At the r²SCAN molecular dynamics level, the recoil ejection of Cl from the surface of initially bare TiN(111), ending in Ti, then modified (N replaced by 3 Cl: 3.2 per nm²) (kick along the outward normal to the Cl atom, which has 3 Cl-Ti bonds to the surface and is outermost, 0.93 nm² cell at 0 K, one trajectory after a recoil of 5.047 eV) shows a magnetic moment within the Cl's atomic spheres (at 107.48 fs) of 0.36 μB.

At the G0W0@ωB97X-D3(BJ)//ωB97X-D3(BJ) level, gaseous SnCl2I (name: dichloroiodotin) (remark: not checked against measurements) shows a binding energy of occupied level 7 (counted from the highest, with levels of like energy grouped) of 12.4 eV, a binding energy of occupied level 8 (counted from the highest, with levels of like energy grouped) of 12.7 eV, a binding energy of occupied level 9 (counted from the highest, with levels of like energy grouped) of 13.1 eV, a binding energy of occupied level 10 (counted from the highest, with levels of like energy grouped) of 13.2 eV, a binding energy of occupied level 11 (counted from the highest, with levels of like energy grouped) of 13.6 eV and a binding energy of occupied level 12 (counted from the highest, with levels of like energy grouped) of 16.1 eV.

According to PBEsol ΔSCF on r²SCAN+rVV10 geometries, a Co atom (in C12H10Co2O6; bonded to 4 C and Co, and to O of the surface) of reacted dicobalt hexacarbonyl tert-butylacetylene (rearranged) on bare monoclinic-phase ZrO2 (-111) substrate (surface concentration Γ = 0.75 nm⁻²) (remark: not checked against measurements; other products may be lower; less sure for a transition metal in a compound) has a core-level Co 2p3/2 binding-energy shift (relative to Co bonded to 5 C and Co in gaseous CCTBA) of -0.48 eV.

At the scalar-relativistic LDA level, an isolated pair of neutral Re and Ir atoms (lowest electronic state found, relative to the separate atoms) (remark: not checked against measurements) shows an interaction energy (0.45 Å apart) of 7577.0 eV, an interaction energy (0.5 Å apart) of 5318.0 eV, an interaction energy (0.6 Å apart) of 2685.7 eV, an interaction energy (0.7 Å apart) of 1465.4 eV, an interaction energy (0.8 Å apart) of 833.6 eV and an interaction energy (0.9 Å apart) of 486.3 eV.

According to r²SCAN with HSE06 band edges, Rh_Pb in Pb2ZrTiO6 (space group R3m, #160) (3a site, 9-fold coordinated by O, average neighbour distance 2.77 Å, with elemental reservoirs) (remark: not checked against measurements) has a formation energy with Fermi level in mid gap of 2.52 eV and a most stable charge with Fermi level in mid gap of -1 e.

According to r2SCAN, Sc_Ce in cubic CeO2 (net magnetization 3 μB (q = +2), 2 μB (q = +1)) (remark: the same atoms are lower as another defect; such values missed their lab check) has an effective phonon energy (charge +2, along the +2/+1 configuration coordinate) of 26 meV, a relaxation energy (charge +1, from the geometry of charge +2) of 1.03 eV, a Huang Rhys factor (charge +1, from the geometry of charge +2) of 29 and an effective phonon energy (charge +1, along the +2/+1 configuration coordinate) of 31 meV.

According to rev-vdW-DF2//r²SCAN+rVV10, the etch step (*Ge)2(*GeH)Ge(OH) + HF(g) + H2O(g) → (*Ge)2GeF(OH) + *GeH2 + H2O(g) (HF breaking the Ge-Ge dimer bond, with H2O as the proton's relay) on slab of Ge(100)-(2×1) with one OH and one H bonded to every dimer, OH lining one side of the row and H the other (at the Ge initially bonded to O at 1.80 Å and to Ge at 2.44, 2.45 and 2.51 Å, breaking its 2.51 Å bond, 1.28 nm² cell) (remark: not checked against measurements) has a co-adsorption energy of both molecules before reaction (negative if bound) of -1.55 eV, a reaction energy (from the separated reactants to the separated products) of -0.48 eV, a reaction energy (from the separated reactants to the adsorbed products, before desorption) of -1.03 eV and a desorption energy of the gaseous product of 0.55 eV.

At the PBEsol on HSE06 geometries level, Os_Hf in monoclinic HfO2 (space group P21/c, #14) (charge +1, spin 3/2, about C1 symmetry, nucleus: O with 1 Os at 1.89 Å and 2 Hf at 2.11 to 2.20 Å, 1.89 Å from the atom with the most spin) shows an isotropic ¹⁷O hyperfine coupling a of -2.76 MHz, an axial ¹⁷O hyperfine coupling b (A∥ = a + 2b) of 5.41 MHz, a quadrupole coupling eQVzz/h of ¹⁷O of -3.79 MHz and a net spin on the atom (in its Voronoi cell) of 0.213 electrons.